Calculations on the reaction [C3H7Cl2Si]* + HfCp(NMe2)3 → NMe2* + [C3H7Cl2Si]Hf(C5H5)(NMe2)2* (HfCp(NMe2)3 = (cyclopentadienyl)tris(dimethylamido)hafnium) at a full inhibitor layer of trichloro(propyl)silane (bound by Si(nPr)Cl3 → SiC3H7Cl2* + Cl*; 2.0 per nm²) on clean (111) facet of Cu (1.48 nm² cell) with r2SCAN+rVV10 (remark: an unconfirmed saddle) yield a partial charge of the reacting Cu atom at the transition state from Bader analysis of 0.22 e, a partial charge of the reacting Cl atom at the transition state from Bader analysis of -0.76 e, a partial charge of the reacting Hf atom at the transition state from Bader analysis of 2.30 e and a partial charge of the reacting N atom at the transition state from Bader analysis of -1.08 e.